Computed values

Calculations on YCuW₂O₈ (P1̄, No. 2) with DFT-r2SCAN yield a number of electrons in occupied 2p states per O atom of 4.9 and a mean energy of the filled oxygen 2p states measured from the valence band edge of -4.88 eV. With r²SCAN+rVV10, we obtain for K2Cd(SeCN)4·2H2O (C2/c) a number of electrons in occupied 2p states per O atom of 5.0, a mean energy of the filled oxygen 2p states measured from the valence band edge of -4.53 eV, a number of electrons in occupied 2p states per N atom of 3.6, a mean energy of the filled nitrogen 2p states measured from the valence band edge of -3.38 eV, a number of electrons in occupied 1s states per H atom of 0.4 and a mean energy of the filled hydrogen 1s states measured from the valence band edge of -7.60 eV. With r²SCAN+rVV10, we obtain for RbPuSiS₄ (P1̄, No. 2) a number of electrons in occupied 4p states per Rb atom of 6.0, a mean energy of the filled rubidium 4p states measured from the valence band edge of -10.94 eV, a number of electrons in occupied 6d states per Pu atom of 1.9, a number of electrons in occupied 5f states per Pu atom of 5.3, a mean energy of the filled plutonium 5f states measured from the valence band edge of -0.64 eV and a number of electrons in occupied 3p states per Si atom of 2.2. Calculations on C₁₈H₁₄N₂O₃S (P1̄, No. 2) with r²SCAN+rVV10 yield a number of electrons in occupied 2p states per N atom of 2.7, a mean energy of the filled nitrogen 2p states measured from the valence band edge of -6.47 eV, a number of electrons in occupied 3p states per S atom of 1.4 and a mean energy of the filled sulfur 3p states measured from the valence band edge of -8.35 eV. With r²SCAN+rVV10, we obtain for Fr₄As₂S₅ (Cm, No. 8) a number of electrons in occupied 4s states per As atom of 1.7, a mean energy of the filled arsenic 4s states measured from the valence band edge of -10.47 eV, a number of electrons in occupied 4p states per As atom of 2.9, a number of electrons in occupied 3p states per S atom of 4.8 and a mean energy of the filled sulfur 3p states measured from the valence band edge of -1.61 eV. Calculations on BaSr₃Ti₄O₁₂ (I4mm, No. 107) with DFT-r2SCAN yield a number of electrons in occupied 5p states per Ba atom of 5.9, a mean energy of the filled barium 5p states measured from the valence band edge of -10.19 eV, a number of electrons in occupied 3d states per Ti atom of 2.0, a mean energy of the filled titanium 3d states measured from the valence band edge of -3.30 eV, a number of electrons in occupied 2p states per O atom of 5.1 and a mean energy of the filled oxygen 2p states measured from the valence band edge of -2.27 eV. With DFT-r2SCAN, we obtain for Ni₇Pt₂Cu (P1̄, No. 2) a number of electrons in occupied 3d states per Ni atom of 8.8, an occupied Ni 3d band centre relative to E_F of -2.18 eV, a number of electrons in occupied 5d states per Pt atom of 9.0, an occupied Pt 5d band centre relative to E_F of -4.06 eV, a number of electrons in occupied 3d states per Cu atom of 9.7 and an occupied Cu 3d band centre relative to E_F of -3.00 eV. Calculations on Nb₃AsTe₃ (P6₃/m, No. 176) with DFT-r2SCAN yield a number of electrons in occupied 4d states per Nb atom of 4.4, an occupied Nb 4d band centre relative to E_F of -2.58 eV, a number of electrons in occupied 4s states per As atom of 1.5, an occupied As 4s band centre relative to E_F of -11.70 eV, a number of electrons in occupied 4p states per As atom of 3.6 and an occupied As 4p band centre relative to E_F of -3.86 eV. With r²SCAN+rVV10, we obtain for Na₂Li₂TiSe₄ (I4̄2m, No. 121) a number of electrons in occupied 3d states per Ti atom of 2.7, a mean energy of the filled titanium 3d states measured from the valence band edge of -1.55 eV, a number of electrons in occupied 4p states per Se atom of 5.0 and a mean energy of the filled selenium 4p states measured from the valence band edge of -1.29 eV. With DFT-r2SCAN, we obtain for NiRhIn₂ (P4/mmm, No. 123) a number of electrons in occupied 5p states per In atom of 2.2 and an occupied In 5p band centre relative to E_F of -4.17 eV. With DFT-r2SCAN, we obtain for Ta₂CuZn (P4mm, No. 99) a number of electrons in occupied 5d states per Ta atom of 4.2, an occupied Ta 5d band centre relative to E_F of -2.13 eV, a number of electrons in occupied 3d states per Cu atom of 9.7, an occupied Cu 3d band centre relative to E_F of -3.42 eV, a number of electrons in occupied 3d states per Zn atom of 9.9 and an occupied Zn 3d band centre relative to E_F of -7.51 eV. Calculations on In₆AsO₁₂ (R3̄, No. 148) with DFT-r2SCAN yield a number of electrons in occupied 5s states per In atom of 0.5, an occupied In 5s band centre relative to E_F of -4.66 eV, a number of electrons in occupied 5p states per In atom of 0.7, an occupied In 5p band centre relative to E_F of -2.96 eV, a number of electrons in occupied 4s states per As atom of 0.7 and an occupied As 4s band centre relative to E_F of -8.87 eV. Calculations on BaZn₂In₂ (I4/mmm, No. 139) with DFT-r2SCAN yield a number of electrons in occupied 5p states per In atom of 2.8 and an occupied In 5p band centre relative to E_F of -2.43 eV. With DFT-r2SCAN, we obtain for BaRhCuSb₂ (P4/nmm, No. 129) a number of electrons in occupied 5s states per Sb atom of 1.7, an occupied Sb 5s band centre relative to E_F of -9.72 eV, a number of electrons in occupied 5p states per Sb atom of 3.8 and an occupied Sb 5p band centre relative to E_F of -3.32 eV. With DFT-r2SCAN, we obtain for Ca₃BiO₆ (R3̄, No. 148) a number of electrons in occupied 6s states per Bi atom of 0.9, an occupied Bi 6s band centre relative to E_F of -7.88 eV, a number of electrons in occupied 6p states per Bi atom of 1.1, an occupied Bi 6p band centre relative to E_F of -3.25 eV, a number of electrons in occupied 2p states per O atom of 5.1 and an occupied O 2p band centre relative to E_F of -1.26 eV. Calculations on CuGa₃Cr₈Se₁₆ (P4̄m2, No. 115) with DFT-r2SCAN yield a number of electrons in occupied 3d states per Cu atom of 9.7, an occupied Cu 3d band centre relative to E_F of -2.44 eV, a number of electrons in occupied 4s states per Ga atom of 1.1, an occupied Ga 4s band centre relative to E_F of -8.16 eV, a number of electrons in occupied 4p states per Ga atom of 1.6 and a number of electrons in occupied 3d states per Cr atom of 4.7.